Simulation summary

Formula; Symmetry; Case; Method; Remark; Full width at half maximum of the emission band at 300 K for electron capture at charge +1 [eV]
MgZnO2; Pmc21; Mn on Zn's site, an ordered alloy; HSE06; this method missed its lab check on levels; 0.81